{"compound": "Cr₂Rh₃", "space_group": "I4/mmm", "method": "MACE-MPA-0 (machine-learned potential)", "lowest Γ-point phonon frequency excluding acoustic modes (imaginary reported as negative) [cm⁻¹]": 94.33}
{"compound": "Ag₂ZnSiSe₂Te₂", "space_group": "C2", "system": "on the lattice of Ag2CdSiSe2Te2", "method": "HSE06", "calculated minimum direct energy gap [eV]": 1.023}
{"compound": "C10H2F4O2S", "space_group": "P-1", "method": "PBEsol+D3(BJ)", "electron band mass [m_e]": 1.10}
{"compound": "Nb₄W₂Ta₃", "space_group": "P3̄m1", "system": "on the lattice of Nb4W2Mo3", "method": "LDA (VWN)", "remark": "doubtful", "density of electronic states g(E) within roughly 0.2 eV on either side of the Fermi level [states/eV per atom]": 0.964}
{"compound": "MoWRu₂Ni₄Si₁₀", "space_group": "C2", "method": "MACE-MPA-0 (machine-learned potential)", "isotropic shear modulus μ (Hill approximation) [GPa]": 46.83, "Hill-averaged Young's modulus [GPa]": 128.5, "isotropic Poisson ratio (VRH)": 0.372, "vL (polycrystal) [km s⁻¹]": 6.002, "polycrystalline shear wave velocity [km s⁻¹]": 2.708, "elastic Debye temperature θD [K]": 373.6}
{"compound": "Sc₂Ni₃MnGe₄", "space_group": "P4̄m2", "method": "MS-PBEl", "density of electronic states g(E) within roughly 0.2 eV on either side of the Fermi level [states/eV per atom]": 0.520, "spin polarisation in the vicinity of the Fermi level [%]": 4.27, "largest atomic spin magnetic moment [Bohr magnetons]": 2.680}
{"compound": "Zr₁₀CrW", "space_group": "P1̄", "system": "-1.6% biaxial strain in the (001) plane", "method": "r2SCAN", "remark": "doubtful: the result may have an error that comes from the set-up or the analysis", "distance from Zr to its farthest first-shell neighbor [Å]": 3.757}
{"compound": "Ni₂Pd₈Ga", "space_group": "C2/m", "method": "vdW-DF", "total magnetic moment per atom [μB/atom]": 0.25}
{"compound": "Np₂Pt₂Tl", "space_group": "P4/mbm", "method": "LDA (VWN)", "remark": "not the ground state", "density of electronic states g(E) within roughly 0.2 eV on either side of the Fermi level [states/eV per atom]": 3.506, "spin polarisation in the vicinity of the Fermi level [%]": 82.72, "largest atomic spin magnetic moment [Bohr magnetons]": 3.361}
{"compound": "BaPdCl6", "space_group": "R-3m", "method": "PBEsol+DMFT", "calculated Eg [eV]": 1.36}
{"compound": "Hf₃GaC", "space_group": "Cmcm", "method": "PBEsol", "density of electronic states g(E) within roughly 0.2 eV on either side of the Fermi level [states/eV per atom]": 0.572}
{"compound": "TaMn₂Ga", "space_group": "P4/mmm", "system": "+1.2% biaxial strain in the (001) plane", "method": "PBEsol", "εzz (z normal to the (001) plane) [%]": -1.619}
{"compound": "Ba2GaNbO6", "space_group": "P4/mmm", "method": "LDA", "remark": "doubtful", "electron band mass [m_e]": 0.41}
{"compound": "Li2SiTeO6", "space_group": "R3", "method": "LDA", "average volume per atom [Å3/atom]": 9.6}
{"compound": "MnH₂", "space_group": "Fm3̄m", "method": "PET-OMat-S (machine-learned potential)", "bulk modulus K [GPa]": 95}
{"compound": "Sc₆WO₁₂", "space_group": "R3̄", "system": "-1% uniaxial strain along [1-100]", "method": "r2SCAN", "remark": "doubtful", "electron band mass [m_e]": 4.43}
{"compound": "Sr8CuN4", "space_group": "R-3m", "method": "PBEsol", "average volume per atom [Å3/atom]": 27.3}
{"compound": "Au2SnSb2", "space_group": "R-3m", "system": "+3% biaxial strain in the (0001) plane, other dimensions held", "method": "LDA", "calculated Eg [eV]": 0.00}
{"compound": "FeSnAl", "space_group": "I4mm", "system": "on the lattice of FeGaAl", "method": "LDA", "total magnetic moment per atom [μB/atom]": 0.16}
{"compound": "Cs2Eu2PAs", "space_group": "P4mm", "method": "r2SCAN", "average volume per atom [Å3/atom]": 38.2}
{"compound": "In2GaSe2S", "space_group": "P3m1", "system": "+3.6% shear strain between [1-100] and [0001]", "method": "r²SCAN0", "calculated minimum direct energy gap [eV]": 2.170}
{"compound": "BaAg₂AlSe₄", "space_group": "I4̄2m", "method": "HSE06", "formation energy per atom [eV atom⁻¹]": -0.97}
{"compound": "CH4N2Se", "space_group": "Pmc21", "system": "on the lattice of CH4N2S", "method": "GW (G₀W₀@HSE06)", "remark": "doubtful: a control may not isolate what it is meant to, or may not be quite as described", "calculated Eg [eV]": 5.50}
{"compound": "Ba₂Cu₂AsSbF₂", "space_group": "P4mm", "system": "+2.4% biaxial strain in the (001) plane", "method": "PBEsol", "remark": "doubtful", "strain energy per atom [meV/atom]": 5.688}